Relaxed structures from a DFT study of interstitial Zn at the As core of the Lomer edge dislocation in GaAs (F-43m)

They can include metastable forms and reference structures, such as a clean host or a free molecule. Learned potentials proposed many of the starting structures, and made any amorphous part.

The defect in the dipole's cell (As280Ga280Zn, charge +1, net moment 1 μB), relaxed in r2SCAN:
561
Lattice="19.9079 -20.1493 -2.0116 19.9108 20.1493 1.9971 0 0 16.0337" pbc="T T T"
Ga 19.977 -17.987 0.009
As 22.062 -16.556 -0.005
As 18.125 -16.465 0.009
Ga 24.43 -12.283 -0.008
Ga 20.445 -12.234 -0.005
Ga 16.545 -12.13 -0.002
Ga 12.629 -11.972 -0.003
As 26.507 -10.89 -0.009
As 22.457 -10.805 -0.008
As 10.613 -10.672 -0.004
As 14.635 -10.674 -0.005
As 18.532 -10.747 -0.006
Ga 8.632 -6.675 -0.003
Ga 12.594 -6.672 -0.005
Ga 16.493 -6.561 -0.006
Ga 20.359 -6.474 -0.008
Ga 24.364 -6.472 -0.009
Ga 28.434 -6.412 0.001
Ga 32.547 -6.404 -0.007
As 10.611 -5.36 -0.004
As 6.726 -5.224 -0.003
As 14.499 -5.222 -0.005
As 18.349 -5.035 -0.007
As 22.309 -5.027 -0.009
As 26.34 -4.983 -0.01
As 34.675 -5 0.011
As 30.479 -4.901 0.002
Ga 9.4 -1.238 -0.003
Ga 11.833 -1.238 -0.003
Ga 5.564 -0.822 0.001
Ga 15.675 -0.822 -0.006
Ga 1.563 -0.735 0.012
Ga 19.685 -0.742 -0.007
Ga 23.716 -0.7 -0.008
Ga 33.128 -0.651 0.024
Ga 37.38 -0.667 0.033
Ga 27.796 -0.628 -0.009
As 19.564 -19.399 2
Ga 18.315 -15.06 2.016
Ga 22.267 -15.133 2
As 20.348 -13.651 2.003
As 24.351 -13.735 1.996
As 16.479 -13.509 2.001
Ga 18.527 -9.353 1.998
Ga 22.452 -9.36 1.996
Ga 26.487 -9.407 1.999
Ga 10.613 -9.329 2
Ga 14.623 -9.327 1.998
As 8.604 -8.016 2.001
As 12.62 -8.013 1.999
As 16.574 -7.929 1.998
As 20.467 -7.896 1.997
As 24.46 -7.929 1.996
As 28.495 -7.897 2.004
Ga 10.614 -4.028 2
Ga 6.848 -3.864 2.002
Ga 14.385 -3.862 2
Ga 18.156 -3.624 1.997
Ga 22.122 -3.597 1.995
Ga 26.203 -3.528 1.993
Ga 34.832 -3.522 1.998
Ga 30.473 -3.392 1.992
As 8.791 -2.51 2
As 12.438 -2.512 2.001
As 5.124 -2.213 2.003
As 16.108 -2.212 1.998
As 20.044 -2.147 1.997
As 24.05 -2.118 1.996
As 32.81 -2.053 2.014
As 36.995 -2.115 2
As 28.205 -2.029 1.995
Ga 8.19 1.91 2.003
Ga 13.051 1.908 1.999
Ga 4.068 2.102 2.008
Ga 17.179 2.097 1.997
Ga 21.19 2.145 1.997
Ga 25.127 2.206 1.997
Ga 28.795 2.679 1.993
Ga 32.271 2.681 2.008
As 10.618 3.106 2.001
As 6.248 3.469 2.003
As 14.993 3.466 1.999
As 19.097 3.583 1.998
As 23.067 3.636 1.997
As 26.772 3.93 1.994
As 34.288 3.941 1.996
As 30.532 4.273 1.992
Ga 8.596 7.713 2.002
Ga 12.631 7.712 2
Ga 16.71 7.861 1.998
Ga 20.704 7.897 1.997
Ga 24.597 8.006 1.995
Ga 28.511 8.17 1.994
As 10.613 9.236 2.002
As 14.628 9.26 2
As 18.688 9.334 1.998
As 22.61 9.394 1.995
As 26.503 9.469 1.994
Ga 24.646 13.583 1.995
Ga 16.761 13.665 1.998
Ga 20.779 13.669 1.998
As 18.82 15.119 2.008
As 22.787 15.113 1.997
Ga 35.99 2.281 2.081
Ga 19.96 -17.993 4.001
As 22.051 -16.561 4
As 18.086 -16.498 4.001
Ga 24.431 -12.283 4.001
Ga 20.452 -12.226 4.002
Ga 16.544 -12.128 4.002
Ga 12.628 -11.972 4.004
As 26.508 -10.891 4.002
As 22.462 -10.8 4
As 10.612 -10.671 4.004
As 14.634 -10.672 4.003
As 18.533 -10.747 4.002
Ga 8.633 -6.675 4.006
Ga 12.596 -6.671 4.003
Ga 16.495 -6.561 4.003
Ga 20.363 -6.473 4
Ga 24.371 -6.47 3.999
Ga 28.454 -6.39 3.999
Ga 32.575 -6.383 3.996
As 10.613 -5.36 4.005
As 6.728 -5.224 4.006
As 14.501 -5.222 4.004
As 18.352 -5.035 4.001
As 22.314 -5.026 4
As 26.35 -4.978 3.999
As 34.693 -4.978 3.998
As 30.514 -4.866 4.002
Ga 9.4 -1.238 4.005
Ga 11.834 -1.238 4.005
Ga 5.56 -0.822 4.008
Ga 15.677 -0.822 4.002
Ga 1.552 -0.738 4.011
Ga 19.689 -0.743 4.001
Ga 23.723 -0.7 4
Ga 37.338 -0.691 4.004
Ga 27.811 -0.623 4
Ga 33.228 -0.617 4.002
As 7.753 0.53 4.006
As 13.482 0.529 4.003
As 3.684 0.697 4.009
As 17.554 0.694 4.001
As 21.584 0.744 4
As 25.62 0.815 4
As 35.441 0.82 4.007
As 29.28 1.339 3.997
As 31.768 1.343 4.002
Ga 10.617 4.63 4.005
Ga 6.406 4.911 4.008
Ga 14.832 4.907 4.003
Ga 18.885 5.006 4.002
Ga 22.851 5.052 4.001
Ga 26.68 5.304 3.998
Ga 34.375 5.319 4
Ga 30.527 5.577 3.997
As 8.583 6.211 4.006
As 12.652 6.21 4.005
As 16.795 6.41 4.003
As 20.813 6.475 4.002
As 24.665 6.629 3.999
As 28.517 6.835 3.998
As 32.533 6.842 3.997
Ga 10.606 10.735 4.008
Ga 14.639 10.748 4.004
Ga 18.689 10.778 4.003
Ga 22.614 10.787 4
Ga 26.516 10.814 3.999
As 16.677 12.215 4.006
As 20.671 12.248 4.002
As 24.564 12.216 3.999
As 12.622 12.262 4.01
Ga 22.989 16.524 4.003
Ga 19.023 16.559 4.009
As 21.101 18.005 4.004
As 19.564 -19.399 6.003
Ga 18.314 -15.061 5.988
Ga 22.266 -15.134 6
As 20.347 -13.652 5.999
As 24.35 -13.738 6.002
As 16.479 -13.509 6.004
Ga 18.528 -9.353 6.006
Ga 22.454 -9.359 6.005
Ga 26.493 -9.399 6.002
Ga 10.614 -9.329 6.009
Ga 14.624 -9.326 6.007
As 8.605 -8.016 6.01
As 12.621 -8.013 6.008
As 16.576 -7.929 6.007
As 20.469 -7.895 6.005
As 24.463 -7.927 6.004
As 28.505 -7.884 6.002
Ga 10.615 -4.028 6.009
Ga 6.848 -3.864 6.01
Ga 14.386 -3.862 6.008
Ga 18.157 -3.623 6.005
Ga 22.125 -3.596 6.004
Ga 26.211 -3.523 6.002
Ga 34.833 -3.52 6
Ga 30.507 -3.366 6.001
As 8.791 -2.51 6.008
As 12.439 -2.512 6.009
As 5.124 -2.213 6.011
As 16.109 -2.213 6.006
As 20.046 -2.147 6.005
As 24.054 -2.118 6.004
As 36.997 -2.119 5.998
As 28.215 -2.026 6.002
As 32.828 -2.028 6
Ga 8.188 1.91 6.01
Ga 13.051 1.908 6.007
Ga 4.061 2.101 6.012
Ga 17.18 2.097 6.005
Ga 21.191 2.145 6.005
Ga 25.127 2.205 6.004
Ga 35.936 2.224 5.999
Ga 28.792 2.68 6.002
Ga 32.263 2.686 6.001
As 10.617 3.104 6.009
As 6.244 3.467 6.01
As 14.993 3.466 6.007
As 19.098 3.583 6.006
As 23.068 3.635 6.005
As 26.769 3.931 6.003
As 34.284 3.938 6
As 30.525 4.276 6.001
Ga 8.599 7.713 6.011
Ga 12.633 7.713 6.009
Ga 16.711 7.862 6.007
Ga 20.704 7.898 6.005
Ga 24.598 8.006 6.003
Ga 28.511 8.17 6.002
As 10.615 9.236 6.011
As 14.63 9.261 6.009
As 18.689 9.335 6.007
As 22.61 9.394 6.004
As 26.504 9.469 6.003
Ga 24.647 13.584 6.004
Ga 16.768 13.678 6.008
Ga 20.779 13.673 6.006
As 18.826 15.122 6.007
As 22.789 15.112 6.005
Ga 19.977 -17.987 7.994
As 22.061 -16.557 8.005
As 18.124 -16.466 7.994
Ga 24.429 -12.285 8.005
Ga 20.445 -12.235 8.006
Ga 16.545 -12.13 8.007
Ga 12.629 -11.972 8.01
As 26.507 -10.893 8.002
As 22.457 -10.806 8.007
As 10.613 -10.672 8.013
As 14.636 -10.674 8.011
As 18.532 -10.748 8.009
Ga 8.633 -6.675 8.014
Ga 12.596 -6.671 8.012
Ga 16.495 -6.561 8.011
Ga 20.363 -6.473 8.009
Ga 24.371 -6.47 8.007
Ga 28.454 -6.39 8.004
Ga 32.575 -6.383 8.005
As 10.613 -5.36 8.013
As 6.728 -5.224 8.014
As 14.501 -5.222 8.012
As 18.352 -5.035 8.01
As 22.314 -5.027 8.009
As 26.35 -4.978 8.006
As 34.693 -4.978 8.002
As 30.514 -4.866 8
Ga 9.4 -1.238 8.012
Ga 11.834 -1.238 8.013
Ga 5.56 -0.822 8.014
Ga 15.677 -0.822 8.01
Ga 1.552 -0.738 8.013
Ga 19.689 -0.743 8.009
Ga 23.723 -0.7 8.008
Ga 37.337 -0.692 7.994
Ga 27.81 -0.623 8.005
Ga 33.227 -0.618 7.998
As 7.753 0.53 8.014
As 13.482 0.529 8.011
As 3.684 0.697 8.016
As 17.554 0.695 8.009
As 21.584 0.744 8.009
As 25.62 0.815 8.008
As 35.44 0.82 7.992
As 29.28 1.339 8.006
As 31.768 1.342 8
Ga 10.618 4.629 8.012
Ga 6.406 4.909 8.014
Ga 14.832 4.907 8.011
Ga 18.885 5.006 8.01
Ga 22.851 5.052 8.009
Ga 26.68 5.304 8.007
Ga 34.374 5.319 8
Ga 30.526 5.578 8.006
As 8.583 6.209 8.013
As 12.652 6.209 8.012
As 16.796 6.409 8.011
As 20.814 6.475 8.009
As 24.665 6.629 8.008
As 28.516 6.835 8.007
As 32.533 6.841 8.004
Ga 10.613 10.742 8.013
Ga 14.642 10.752 8.012
Ga 18.69 10.78 8.011
Ga 22.614 10.788 8.008
Ga 26.516 10.814 8.008
As 16.679 12.219 8.011
As 20.672 12.249 8.01
As 24.565 12.215 8.008
As 12.628 12.271 8.012
Ga 22.988 16.525 8.009
Ga 19.02 16.554 8.011
As 21.099 18.003 8.009
Ga 35.989 2.28 9.918
As 19.587 -19.38 10.007
Ga 18.311 -15.06 10.008
Ga 22.267 -15.134 10.01
As 20.345 -13.655 10.012
As 24.351 -13.736 10.011
As 16.48 -13.507 10.014
Ga 18.527 -9.354 10.014
Ga 22.451 -9.362 10.011
Ga 26.487 -9.408 10.005
Ga 10.614 -9.33 10.017
Ga 14.624 -9.328 10.015
As 8.605 -8.016 10.018
As 12.621 -8.014 10.016
As 16.575 -7.93 10.015
As 20.467 -7.897 10.013
As 24.459 -7.931 10.01
As 28.494 -7.898 9.999
Ga 10.614 -4.028 10.017
Ga 6.848 -3.864 10.017
Ga 14.385 -3.862 10.016
Ga 18.156 -3.624 10.014
Ga 22.122 -3.597 10.013
Ga 26.202 -3.528 10.012
Ga 34.832 -3.523 10.003
Ga 30.472 -3.392 10.01
As 8.791 -2.51 10.017
As 12.438 -2.512 10.017
As 5.124 -2.213 10.019
As 16.108 -2.212 10.014
As 20.044 -2.147 10.014
As 24.05 -2.118 10.012
As 32.81 -2.054 9.986
As 36.995 -2.116 9.997
As 28.204 -2.029 10.01
Ga 8.19 1.91 10.018
Ga 13.051 1.908 10.015
Ga 4.068 2.102 10.017
Ga 17.179 2.097 10.013
Ga 21.19 2.145 10.012
Ga 25.127 2.206 10.011
Ga 28.794 2.679 10.011
Ga 32.27 2.682 9.994
As 10.618 3.105 10.017
As 6.248 3.468 10.018
As 14.993 3.466 10.015
As 19.097 3.583 10.014
As 23.067 3.636 10.013
As 26.772 3.93 10.011
As 34.288 3.941 10.005
As 30.532 4.273 10.01
Ga 8.598 7.713 10.016
Ga 12.633 7.712 10.015
Ga 16.711 7.862 10.015
Ga 20.704 7.897 10.013
Ga 24.597 8.006 10.012
Ga 28.511 8.17 10.011
As 10.615 9.236 10.014
As 14.63 9.261 10.015
As 18.689 9.334 10.014
As 22.61 9.394 10.012
As 26.503 9.469 10.012
Ga 24.647 13.584 10.012
Ga 16.767 13.678 10.015
Ga 20.779 13.673 10.014
As 18.826 15.122 10.014
As 22.789 15.112 10.013
Ga 19.978 -17.987 12.018
As 22.062 -16.556 12.017
As 18.12 -16.473 12.018
Ga 24.43 -12.283 12.015
Ga 20.447 -12.234 12.018
Ga 16.546 -12.129 12.019
Ga 12.631 -11.974 12.02
As 26.507 -10.89 12.014
As 22.457 -10.805 12.016
As 10.614 -10.673 12.021
As 14.636 -10.673 12.019
As 18.533 -10.747 12.019
Ga 8.632 -6.675 12.022
Ga 12.595 -6.672 12.02
Ga 16.493 -6.562 12.019
Ga 20.359 -6.474 12.017
Ga 24.363 -6.473 12.014
Ga 28.433 -6.412 12.002
Ga 32.547 -6.405 12.008
As 10.612 -5.36 12.021
As 6.726 -5.223 12.022
As 14.5 -5.222 12.02
As 18.349 -5.035 12.018
As 22.309 -5.028 12.017
As 26.339 -4.984 12.015
As 34.675 -5.001 11.989
As 30.479 -4.903 11.998
Ga 9.4 -1.238 12.02
Ga 11.833 -1.238 12.021
Ga 5.564 -0.822 12.022
Ga 15.675 -0.821 12.018
Ga 1.563 -0.735 12.013
Ga 19.685 -0.742 12.017
Ga 23.716 -0.699 12.015
Ga 33.126 -0.651 11.976
Ga 37.379 -0.667 11.964
Ga 27.796 -0.628 12.014
As 7.754 0.531 12.023
As 13.48 0.529 12.019
As 3.69 0.7 12.023
As 17.551 0.695 12.018
As 21.58 0.745 12.017
As 25.614 0.816 12.015
As 35.458 0.88 11.966
As 29.274 1.334 12.016
As 31.766 1.36 12.011
Ga 10.617 4.63 12.021
Ga 6.406 4.91 12.022
Ga 14.832 4.907 12.019
Ga 18.885 5.006 12.018
Ga 22.851 5.052 12.017
Ga 26.68 5.304 12.015
Ga 34.378 5.321 12.006
Ga 30.529 5.577 12.013
As 8.583 6.211 12.021
As 12.651 6.21 12.02
As 16.795 6.41 12.019
As 20.814 6.475 12.018
As 24.665 6.629 12.016
As 28.518 6.834 12.015
As 32.535 6.841 12.012
Ga 10.606 10.735 12.018
Ga 14.639 10.748 12.019
Ga 18.689 10.777 12.019
Ga 22.614 10.787 12.017
Ga 26.516 10.815 12.016
As 16.677 12.215 12.017
As 20.671 12.248 12.017
As 24.564 12.216 12.016
As 12.622 12.261 12.014
Ga 22.989 16.524 12.016
Ga 19.023 16.558 12.012
As 21.101 18.005 12.014
As 19.587 -19.38 14.029
Ga 18.311 -15.06 14.028
Ga 22.267 -15.134 14.024
As 20.345 -13.655 14.023
As 24.351 -13.735 14.02
As 16.48 -13.507 14.025
Ga 18.527 -9.354 14.023
Ga 22.45 -9.362 14.021
Ga 26.488 -9.404 14.019
Ga 30.51 -9.415 14.018
Ga 10.614 -9.33 14.025
Ga 14.624 -9.328 14.024
As 8.604 -8.016 14.026
As 12.621 -8.014 14.024
As 16.575 -7.93 14.024
As 20.467 -7.896 14.022
As 24.458 -7.93 14.02
As 28.495 -7.891 14.019
Ga 10.613 -4.029 14.025
Ga 6.848 -3.865 14.026
Ga 14.382 -3.862 14.024
Ga 18.15 -3.624 14.022
Ga 22.109 -3.597 14.021
Ga 34.794 -3.611 14.017
Ga 26.173 -3.529 14.019
Ga 30.382 -3.44 14.017
As 8.79 -2.509 14.025
As 12.436 -2.512 14.026
As 5.127 -2.211 14.028
As 16.104 -2.212 14.023
As 20.036 -2.146 14.022
As 24.032 -2.118 14.021
As 32.745 -2.076 14.017
As 37.03 -2.128 14.015
As 28.161 -2.034 14.019
Zn 34.999 -0.616 14.017
Ga 8.19 1.91 14.027
Ga 13.051 1.908 14.024
Ga 4.068 2.101 14.029
Ga 17.178 2.097 14.022
Ga 21.189 2.145 14.021
Ga 25.126 2.205 14.021
Ga 35.972 2.291 14.017
Ga 28.791 2.678 14.019
Ga 32.266 2.685 14.018
As 10.617 3.106 14.025
As 6.247 3.469 14.027
As 14.992 3.466 14.024
As 19.096 3.583 14.022
As 23.067 3.635 14.022
As 26.769 3.93 14.019
As 34.277 3.951 14.017
As 30.527 4.274 14.018
Ga 8.596 7.713 14.025
Ga 12.631 7.712 14.024
Ga 16.71 7.861 14.023
Ga 20.704 7.897 14.022
Ga 24.598 8.006 14.02
Ga 28.512 8.169 14.019
As 10.612 9.236 14.024
As 14.628 9.26 14.023
As 18.688 9.334 14.023
As 22.61 9.394 14.021
As 26.504 9.468 14.02
Ga 24.646 13.584 14.02
Ga 16.761 13.666 14.025
Ga 20.779 13.669 14.021
As 18.819 15.12 14.013
As 22.787 15.113 14.021
As 7.754 0.532 16.032
As 13.48 0.529 16.028
As 3.69 0.7 16.035
As 17.551 0.695 16.026
As 21.58 0.745 16.026
As 25.614 0.816 16.027
As 29.274 1.334 16.021
As 31.766 1.359 16.025
Ga 10.617 4.63 16.03
Ga 6.406 4.91 16.032
Ga 14.831 4.907 16.028
Ga 18.885 5.006 16.027
Ga 22.851 5.051 16.026
Ga 26.68 5.304 16.024
Ga 34.378 5.321 16.027
Ga 30.529 5.577 16.023
As 8.582 6.211 16.03
As 12.651 6.21 16.029
As 16.795 6.409 16.028
As 20.814 6.474 16.026
As 24.666 6.628 16.024
As 28.518 6.834 16.023
As 32.535 6.841 16.023
Ga 14.635 10.745 16.029
Ga 18.69 10.776 16.027
Ga 22.613 10.787 16.025
Ga 26.516 10.815 16.024
As 16.674 12.212 16.028
As 20.67 12.249 16.026
As 24.563 12.215 16.024
As 12.619 12.26 16.029
Ga 19.095 16.509 16.028
Ga 22.994 16.522 16.026
As 21.113 18.019 16.026
As 35.459 0.881 16.068
